Calculated properties

Compound & Symmetry & Case & Functional & Remark & Result \\
\hline
SrPd$_{3}$Sb$_{5}$ & P6/mmm, no. 191 & non-spin-polarized & r²SCAN & - & density 7.28 g/cm³; cohesive energy 3.34 eV/atom; states at Fermi level 0.518 per eV per atom \\
(10-12) TiSi$_{3}$C$_{4}$ surface & P3m1, no. 156 & - & r²SCAN & may be polar & surface energy 2.85 J/m² \\
Ag2PS3 & P21/c & (013) surface & r²SCAN & - & surface energy 0.32 J/m² \\
Mg2IrSn & P63/mmc & (10-11) surface & r²SCAN & - & surface energy 1.21 J/m² \\
Zn$_{3}$Si$_{2}$As$_{6}$H$_{4}$ & I-42d, no. 122 & - & r2SCANh & - & static permittivity 9.6 \\
bismuth triselenide (Bi$_{2}$Se$_{3}$) & R-3m, no. 166 & start: HSE06 & G₀W₀@HSE06 with spin-orbit coupling & - & margin of the class by G0W0 0.09 eV; inversion energy by G0W0 (negative if inverted) -0.09 eV \\
Bi$_{3}$InS$_{6}$ & R3m, no. 160 & - & HSE06+D3 & - & net moment 0.00 μB per atom \\
HfV$_{3}$O$_{9}$ & Cc, no. 9 & - & r2SCAN+U & - & density 3.61 g/cm³; energy above competing phases 51 meV/atom \\
ZnSc$_{6}$S$_{4}$ & Cmcm, no. 63 & - & r²SCAN & - & net moment 0.00 μB per atom \\
AgCu$_{3}$V$_{4}$O$_{12}$ & R3, no. 146 & - & r2SCAN+U & - & density 5.92 g/cm³; states at Fermi level 0.074 per eV per atom \\
ordered Sn$_{0.25}$Ge$_{0.25}$Si$_{0.5}$ & I-42d, no. 122 & temperature: 300 & Boltzmann equation in PET-MAD, on a structure that the potential relaxed and DFT didn't & - & mean lattice thermal conductivity at 300 K by the Boltzmann equation in a learned potential 45.86 W/(m K); lattice thermal conductivity in its best direction at 300 K by the Boltzmann equation in a learned potential 47.50 W/(m K); lattice thermal conductivity in its worst direction at 300 K by the Boltzmann equation in a learned potential 42.57 W/(m K); ratio of the best direction's lattice thermal conductivity to the worst's at 300 K by the Boltzmann equation in a learned potential 1.12; mean lattice thermal conductivity with one isotope of each element at 300 K by the Boltzmann equation in a learned potential 55.09 W/(m K); mean width of the phonons, as a share of their frequency, at 300 K by the Boltzmann equation in a learned potential 0.22 % \\
MgAl$_{2}$SiAs$_{4}$ & Pmn2$_{1}$, no. 31 & - & r²SCAN & - & calculated least direct gap 2.06 eV \\
Ca3YCuSi7 & P-6m2 & spin-orbit: if heavy & isotropic Eliashberg theory in r2SCAN & - & superconducting temperature by isotropic Eliashberg theory 5.1 K \\
(130) Tm$_{3}$Mg$_{11}$ surface & Immm, no. 71 & - & r²SCAN & - & surface energy 0.88 J/m² \\
Li$_{6}$Hf$_{2}$Zr$_{5}$TiNi$_{8}$In$_{6}$Pb$_{2}$ & Cm, no. 8 & - & r²SCAN & - & free path beyond which half of the heat is carried at 300 K by the Boltzmann equation in r2SCAN 26.8 nm; share of the heat-carrying phonons' scattering that is by four-phonon collisions at 300 K by the Boltzmann equation in r2SCAN 12.4 % \\
(106) Li$_{5}$AgIn$_{4}$Al$_{2}$Te$_{12}$ surface & I-4, no. 82 & - & r²SCAN & - & surface energy 0.37 J/m² \\